Q: What does hybrid DFT (HSE06) give for rhombohedral Sc₄RuZnGa₂ in R3̄m?
A: The density of states within about 0.4 eV of the Fermi level is 0.359 states/eV per atom.

Task: estimate the HSE12s result for Ge_Bi⁰ (5-fold site) in tetragonal Ba₂GeBi₅ in I4mm (supercell of 32 atoms) (remark: doubtful: the cells may differ in a second way, such as a distortion that only some of them made, so their differences needn't come from the stated change).
Answer: density of states within about 0.4 eV of the Fermi level 0.420 states/eV per atom

Q: What does hybrid DFT (HSE06) give for V_Ti⁰ (12-fold site) in hexagonal Ti₆BP₂ in P6̄2m (supercell of 27 atoms)?
A: The density of states within about 0.4 eV of the Fermi level is 0.429 states/eV per atom.

Q: What does SG4 give for Sr12Ag3Pt in R-3?
A: The density of states within about 0.4 eV of the Fermi level is 0.837 states/eV per atom.

Q: What does r2SCAN+SOC give for triclinic Zr₅N₂ in P1̄?
A: The density of states within about 0.4 eV of the Fermi level is 0.635 states/eV per atom.

Q: What does DFT (LDA) give for V_N⁰ in cubic MgSc₃N in Pm3̄m (supercell of 35 atoms)?
A: The density of states within about 0.4 eV of the Fermi level is 0.973 states/eV per atom.

Task: estimate the hybrid DFT (HSE06) result for orthorhombic Pd₃Pt₂Ag₃ in Amm2.
Answer: density of states within about 0.4 eV of the Fermi level 0.532 states/eV per atom

Q: What does hybrid DFT (HSE06) give for tetragonal Sr₂Pd₃AgBi₄ in P4̄m2?
A: The density of states within about 0.4 eV of the Fermi level is 0.378 states/eV per atom.

Task: estimate the DFT (r2SCAN) result for In substituting for Nb (site 1 of 2) in monoclinic Nb6C5 in C2/m (1 in 18).
Answer: density of states within about 0.4 eV of the Fermi level 0.316 states/eV per atom

Q: What does DFT-PBEsol give for Lu_Mo in A15 Mo₃Sn (sublattice concentration 1/24)?
A: The density of states within about 0.4 eV of the Fermi level is 0.558 states/eV per atom.

Q: What does hybrid DFT (HSE06) give for Pb substituting for Ta (site 1 of 3) in TiTaC2 in P4mm (1 in 12)?
A: The density of states within about 0.4 eV of the Fermi level is 0.221 states/eV per atom.

Q: What does DFT (r2SCAN) give for a neutral Zn vacancy (site 1 of 4) in Zr3PdZn8 in Cm (36-atom cell)?
A: The density of states within about 0.4 eV of the Fermi level is 0.570 states/eV per atom.

Task: estimate the SOGGA result for Cd substituting for Cu (next to 3 Ag, 3 Co and 6 Cu) in CoAg2Cu in P3m1 (8.33% Cd) (remark: doubtful: the cells may differ in a second way, such as a distortion that only some of them made, so their differences needn't come from the stated change).
Answer: density of states within about 0.4 eV of the Fermi level 0.633 states/eV per atom, spin polarisation near the Fermi level -49.12 % and net spin moment of the cell 21.21 μB

Q: What does optB88-vdW give for triclinic ZrMo₃S₇Cl in P1 (dopant pair: middle)?
A: The density of states within about 0.4 eV of the Fermi level is 0.194 states/eV per atom.

Q: What does HISS give for Cl substituting for Se (site 2 of 5) in TaSn4Se10 in P-3m1 (1 in 30)?
A: The density of states within about 0.4 eV of the Fermi level is 0.231 states/eV per atom.

Q: What does HISS give for monoclinic Ti₃TaC in C2/m?
A: The density of states within about 0.4 eV of the Fermi level is 0.607 states/eV per atom.